First-principles data

| crystal | symmetry | method | distance to the next valence band [eV] |
|---|---|---|---|
| monoclinic (NH₄)₂Pd(C₂O₄)₂·2H₂O | #14 | r2SCAN+rVV10 | 0.00 |
| monoclinic C₆H₆Li₂O₆ | #12 | r2SCAN+rVV10 | 0.09 |
| rhombohedral LiGaGeO₄ | #148 | r²SCAN | 0.00 |
| monoclinic Pr₂NF₃ | #12 | r²SCAN | 0.64 |